Task: estimate the r²SCAN result for a V_O defect in the vicinity of the interface between Al2O3 and the As-terminated (001) surface of In0.5Ga0.5As (5.2 Å into the amorphous Al2O3 from interface 2, the lower As-terminated (001) face of In0.5Ga0.5As against Al2O3, at a site bonded to 3 Al) (remark: one site in one model; shallow levels aren't counted).
Answer: stable charge state across the In0.5Ga0.5As band gap 0.00 e